{"formula": "TlK4I5", "sg": "I4/m", "xc": "r2SCAN+rVV10", "electron density of states mass [m_e]": 4.1, "effective density of conduction states at 300 K [per cm³]": 2.1e+20, "distance to the next conduction band [eV]": 0.40, "hole mass [m_e]": 0.91, "hole density of states mass [m_e]": 3.6, "effective density of valence states at 300 K [per cm³]": 1.7e+20}
{"formula": "GeAs4Se7", "sg": "P-3m1", "xc": "r2SCAN+rVV10", "electron density of states mass [m_e]": 0.30, "effective density of conduction states at 300 K [per cm³]": 4.2e+18, "distance to the next conduction band [eV]": 0.20, "hole mass [m_e]": 0.53, "hole density of states mass [m_e]": 2.8, "effective density of valence states at 300 K [per cm³]": 1.2e+20}
{"formula": "strontium stannate (SrSnO3)", "sg": "Cmcm", "xc": "r²SCAN", "electron density of states mass [m_e]": 0.34, "effective density of conduction states at 300 K [per cm³]": 5e+18, "distance to the next conduction band [eV]": 2.30, "hole mass [m_e]": 4.0, "hole density of states mass [m_e]": 14, "effective density of valence states at 300 K [per cm³]": 1.2e+21}
{"formula": "filled skutterudite Os4ThAs12", "xc": "r²SCAN", "electron density of states mass [m_e]": 4.2, "effective density of conduction states at 300 K [per cm³]": 2.2e+20, "distance to the next conduction band [eV]": 0.08, "hole mass [m_e]": 0.35, "hole density of states mass [m_e]": 0.35, "effective density of valence states at 300 K [per cm³]": 5.2e+18}
{"formula": "Ra2VS4", "sg": "P21/m", "xc": "r2SCAN+rVV10", "electron density of states mass [m_e]": 5.6, "effective density of conduction states at 300 K [per cm³]": 3.4e+20, "distance to the next conduction band of its spin [eV]": 0.03, "hole mass [m_e]": 20, "hole density of states mass [m_e]": 11, "effective density of valence states at 300 K [per cm³]": 8.9e+20}
{"formula": "Na2UTiO6", "sg": "R3", "xc": "r²SCAN", "electron density of states mass [m_e]": 26, "effective density of conduction states at 300 K [per cm³]": 3.4e+21, "distance to the next conduction band [eV]": 0.48, "hole mass [m_e]": 4.8, "hole density of states mass [m_e]": 20, "effective density of valence states at 300 K [per cm³]": 2.2e+21}
{"formula": "CaBiO3", "sg": "R3", "xc": "r²SCAN", "electron density of states mass [m_e]": 1.5, "effective density of conduction states at 300 K [per cm³]": 4.7e+19, "distance to the next conduction band [eV]": 3.30, "hole mass [m_e]": 1.8, "hole density of states mass [m_e]": 7.6, "effective density of valence states at 300 K [per cm³]": 5.2e+20}
{"formula": "VCrZnO4", "sg": "Imma", "xc": "r2SCAN+U", "electron density of states mass [m_e]": 2.6, "effective density of conduction states at 300 K [per cm³]": 1.1e+20, "distance to the next conduction band of its spin [eV]": 0.24, "distance to the conduction bottom of the other spin [eV]": 0.85, "hole mass [m_e]": 2.9, "hole density of states mass [m_e]": 2.4}
{"formula": "MnGd6Si2S14", "sg": "P3", "xc": "r²SCAN", "electron density of states mass [m_e]": 2.3, "effective density of conduction states at 300 K [per cm³]": 9e+19, "distance to the next conduction band of its spin [eV]": 0.09, "hole mass [m_e]": 14, "hole density of states mass [m_e]": 11, "effective density of valence states at 300 K [per cm³]": 8.7e+20}
{"formula": "PtLaO3", "sg": "C2/m", "xc": "r²SCAN", "electron density of states mass [m_e]": 1.2, "effective density of conduction states at 300 K [per cm³]": 3.4e+19, "distance to the next conduction band [eV]": 1.04, "hole mass [m_e]": 1.8, "hole density of states mass [m_e]": 1.8, "effective density of valence states at 300 K [per cm³]": 6.2e+19}
{"formula": "RhLiKF6", "sg": "P312", "xc": "r²SCAN", "electron density of states mass [m_e]": 6.5, "effective density of conduction states at 300 K [per cm³]": 4.1e+20, "distance to the next conduction band of its spin [eV]": 2.59, "distance to the conduction bottom of the other spin [eV]": 2.39, "hole mass [m_e]": 21, "hole density of states mass [m_e]": 13}
{"formula": "C10H8N4O6V", "sg": "P2_1", "xc": "r2SCAN+rVV10", "electron density of states mass [m_e]": 6.2, "effective density of conduction states at 300 K [per cm³]": 3.8e+20, "distance to the next conduction band of its spin [eV]": 0.00, "distance to the conduction bottom of the other spin [eV]": 0.26, "hole density of states mass [m_e]": 17, "effective density of valence states at 300 K [per cm³]": 1.7e+21}
{"formula": "sodium hexafluorostannate (Na2SnF6)", "sg": "P4_2/mnm", "xc": "r²SCAN", "electron density of states mass [m_e]": 0.70, "effective density of conduction states at 300 K [per cm³]": 1.5e+19, "distance to the next conduction band [eV]": 0.86, "hole mass [m_e]": 8.3, "hole density of states mass [m_e]": 6.5, "effective density of valence states at 300 K [per cm³]": 4.1e+20}
{"formula": "Na2CeTiCl8", "sg": "P2/m", "xc": "r2SCAN+U+rVV10", "electron density of states mass [m_e]": 7.5, "effective density of conduction states at 300 K [per cm³]": 5.2e+20, "distance to the next conduction band of its spin [eV]": 0.01, "distance to the conduction bottom of the other spin [eV]": 0.63, "hole density of states mass [m_e]": 23, "effective density of valence states at 300 K [per cm³]": 2.7e+21}
{"formula": "NpNaP2O7", "sg": "C2", "xc": "r²SCAN", "electron density of states mass [m_e]": 5.7, "effective density of conduction states at 300 K [per cm³]": 3.4e+20, "distance to the next conduction band of its spin [eV]": 0.06, "distance to the conduction bottom of the other spin [eV]": 0.30, "hole density of states mass [m_e]": 26, "effective density of valence states at 300 K [per cm³]": 3.3e+21}
{"formula": "CoIrF6", "sg": "R-3", "xc": "r2SCAN+U", "electron density of states mass [m_e]": 18, "effective density of conduction states at 300 K [per cm³]": 1.9e+21, "distance to the next conduction band of its spin [eV]": 2.31, "hole mass [m_e]": 16, "hole density of states mass [m_e]": 17, "effective density of valence states at 300 K [per cm³]": 1.8e+21}